Within r2SCAN meta-GGA, orthorhombic Zr<sub>2</sub>Mg (Cmcm) is found to have a Mg–Mg nearest-neighbor distance of 3.12 Å and a Zr–Zr nearest-neighbor distance of 3.12 Å.